CdBeTe2 [I-42d]
functional: r²SCAN+rVV10
energy separation between the two highest valence bands: 0.00 eV

LiAgMgF4 [Imma]
functional: r2SCAN meta-GGA
energy separation between the two highest valence bands: 0.06 eV

LaH2I [R-3m]
functional: r²SCAN+rVV10
energy separation between the two highest valence bands: 0.42 eV

K3SmGa3B12S12I [P6_322]
functional: r2SCAN meta-GGA
energy separation between the two highest valence bands: 0.00 eV

LiRaP [Pnma]
functional: r²SCAN+rVV10
energy separation between the two highest valence bands: 0.00 eV

CsNa3Li12Ge4O16 [I4/m]
functional: r2SCAN meta-GGA
energy separation between the two highest valence bands: 0.04 eV

Ca2PaScP4 [P2/m]
functional: r2SCAN meta-GGA
energy separation between the two highest valence bands: 0.00 eV

C18H14Cl2N2Pd [C2/c]
functional: r²SCAN+rVV10
energy separation between the two highest valence bands: 0.00 eV

OsAl2 [I4/mmm]
functional: r2SCAN meta-GGA
energy separation between the two highest valence bands: 2.40 eV

FrLaS2 [P63/mmc]
functional: r²SCAN+rVV10
energy separation between the two highest valence bands: 0.00 eV

PtSiSb [P2_1/c]
functional: r2SCAN meta-GGA
energy separation between the two highest valence bands: 0.98 eV

C18H20N4 [P-1]
functional: r²SCAN+rVV10
energy separation between the two highest valence bands: 0.12 eV